Q: What does rev-vdW-DF2 give for an ordered monolayer of the phosphonic acid C18H39O3P (R-PO(OH)2 → RPO3H* + H*, R = octadecyl, H* on a surface anion) on TiO₂ (anatase, (101) surface, no adsorbates) (3.45 molecules/nm², 2 per cell) (remark: this kind of calculation missed its lab check; such tilts were far too large)?
A: The mean polar angle of the tail axes w.r.t. the surface normal is 52.5 deg.

Task: estimate the rev-vdW-DF2 result for an ordered monolayer of the alcohol C12H26O (R-OH → RO* + H*, R = dodecyl, H* on a surface anion) on clean Cu₂O(111) (4.84 molecules/nm², 3 per cell) (remark: this kind of calculation missed its lab check; such tilts were far too large; a non-stoichiometric surface may be more stable; not every molecule is bonded to the surface; protons moved, so the layer isn't quite the equation's product; includes a rearrangement of the surface).
Answer: mean polar angle of the tail axes w.r.t. the surface normal 32 deg